Calculated properties

Compound  Space group  Case  Theory  Remark  Axial ⁹¹Zr hyperfine coupling b (A∥ = a + 2b) [MHz]
HfZrO4  Pc  La on Zr's site next to interstitial H, polar orthorhombic phase, Hf and Zr in alternate (001) planes, charge -1, spin 1/2, about C1 symmetry, nucleus: Zr with 7 O at 2.12 to 2.38 Å and 1 H at 2.43 Å, with the most spin  r2SCAN on HSE06 geometries  hardly checked against measurements for such a metal; this charge is never the stable one; the orbital term is left out, and may be large; the isotropic part lacks core polarization; in a test radical the isotropic part was over 25% off the all-electron value  -9.82
baddeleyite (zirconium(IV) oxide)  -  F–F complex (F_O–F_O), charge +1, spin 1/2, on the O site with 3 Zr at a mean 2.09 Å and the O site with 3 Zr at a mean 2.09 Å, about C1 symmetry, nucleus: Zr with 7 O at 2.07 to 2.30 Å, 3.33 Å from the atom with the most spin  r2SCAN on HSE06 geometries  hardly checked against measurements for such a metal; the orbital term is left out, and may be large; the isotropic part lacks core polarization; in a test radical the isotropic part was over 25% off the all-electron value  -1.29